DFT results

1. MnP-type NiSi(010) / about 5 Å of melt-quenched TiN / MnP-type NiSi(010) junction, the lowest in energy of 3 small samples, listed from the bottom up, close-packed rows parallel: r²SCAN + Landauer transport (remark: this method missed its lab check on sharp joins of pure metals; a learned potential made the glass; the film has reacted with the leads) RA product 4.32 fΩ m², average electron reflection coefficient 71.0 %, Landauer conductance per unit area 0.1644 ×10¹⁵ S/m²
2. a-SiN:H ([H] = 20 at.%, cell composition Si44N62H26), reaction Si-H + CH3OH → Si-OCH3 + H2 of one molecule with one Si-H bond, at one 1.49 Å bond picked for a low product, with the attacked Si bonded to 1 H and 3 N, and the leaving H to 1 Si, at the transition state: r²SCAN+rVV10 (remark: the glass is a bond-switching model) QTAIM charge of the attacked Si center 3.06 e, AIM charge on the departing hydrogen atom -0.56 e, Bader charge q of the O from the incoming molecule -1.31 e, Bader charge on the transferred H atom 0.51 e
3. Rh self-diffusion along the coincidence interface of Rh(111) with Ta-terminated WC-type TaN(0001), matched at 16:13 surface cells, rotated by 13.9°, TaN strained by 1.5% and 1.5%: RPBE (remark: the same calculation in r2SCAN missed its lab check; an idealized interface) E_m^vac along [-101] for Rh 1.26 eV, E_m^vac along [1-21] for Rh 1.26 eV, diffusion barrier of the Rh self-interstitial along [-101] 0.87 eV, diffusion barrier of the Rh self-interstitial along [1-21] 0.87 eV
4. the reaction AlHF2* → AlF2* + H* on Al-terminated RuAl(100): rev-vdW-DF2 (remark: this method missed its lab check) activation energy from the adsorbed reactant 1.13 eV, saddle-point energy with respect to the gaseous reactant -1.30 eV
5. pristine bixbyite-type In2O3(111), C atom (in C5H7O2; bonded to O and 2 C; one of 2 alike) of reacted acetylacetone (enol) (split into C5H7O2 (on In) and H (on O)), coverage 0.56 per nm²: r²SCAN ΔSCF on r²SCAN+rVV10 geometries (remark: not checked against measurements; other products may be lower; less sure, as electrons probably drifted into a level that the hole pulls down) C 1s core-level shift relative to C bonded to O and 2 C in gas-phase Hacac (heavy-atom neighbors at 1.31, 1.38 and 1.49 Å) -0.62 eV, final-state (screening) part of the C 1s shift (relative to C bonded to O and 2 C in gaseous Hacac, 1.31, 1.38 and 1.49 Å from its heavy neighbours) -1.46 eV
6. Mo2N (I4_1/amd), Ta diffusion by exchange with a vacancy, on Mo's site, paired with a vacancy of Mo: RPBE on r²SCAN geometries (remark: not checked against measurements; the host's order may not be its lowest; the perfect host can distort, which makes this less sure; the ideal crystal is unstable in this method) solute–vacancy binding energy (positive = attractive) 0.07 eV
7. corundum (Al2O3), C–Zn defect pair (CAl–ZnAl), charge +2, C1 symmetry, local vibrational mode: the 3rd highest of 3, mostly of atoms other than the defect's C: r2SCAN meta-GGA (remark: its lab check passed, but had no case like this) harmonic wavenumber ν̃ 1051 cm^-1
8. Si–N bond cleavage by H3PO4 at Si(OH)2-NH in the Si(OH)2NH(SiH2NH) ring (silicon nitride cluster model) in aqueous solution, 3 further explicit waters, etchant at 1 mol/L, associative path: r²SCAN-D4/SMD//B3LYP-D4 (remark: this method missed its lab check; rough, as its top isn't a saddle; ωB97M-V's Si-N barriers are far below those from measured etch rates) maximum Gibbs energy rise from the reactants or any minimum to a later transition state at 25 °C 6.5 kJ/mol, common logarithm of the transition-state theory (TST) rate per bond per second in 1 molar etchant at 25 °C 11.7
9. Si (Fd-3m), 1/2[1-10](111) slip, in the shuffle set, under 3% compressive strain along the plane's normal, counting the work against that constant stress: LDA on r²SCAN geometries (remark: not checked against measurements) unstable SFE with out-of-plane relaxation only 1357 mJ/m²
10. a-Si3N4 with 4.3 F/nm² and 4.3 NH/nm², reaction N-H* + MoCl5 → N-MoCl4* + HCl, 1.16 nm² cell: r²SCAN+rVV10 (remark: not checked against measurements; its edge-sharing tetrahedra may be unusually reactive; one patch of a glass that a learned potential made; the slab has a lower form) ΔE, separated reactants → adsorbed products -0.85 eV, reaction energy to the fully separated products, referenced to the separated reactants -0.43 eV, ΔE_des (gaseous product) 0.42 eV
11. a vacancy of Se in free-standing monolayer 2H-WSe2: HSE06 hybrid DFT (remark: not checked against measurements) neutral-state formation energy with the Se chemical potential set to elemental solid Se 2.91 eV, E_form of the neutral defect, W-rich 1.94 eV, E_form of the neutral defect, Se-rich 2.91 eV
12. SiO2 film on the Si(111) substrate, O atom (bonded to 2 Si at 1.62 to 1.64 Å with an angle of 148°; 4.3 Å from the defect's centre; 1.0 Å into the amorphous SiO2 from the interface) at interstitial H (charge +1; 2.6 Å into the Si from the interface) in a stack: HSE06 ΔSCF (remark: atoms' shifts narrowly missed their lab check; one small model of the interface) O 1s binding energy shift relative to the average inside the defect-free amorphous SiO2 -0.62 eV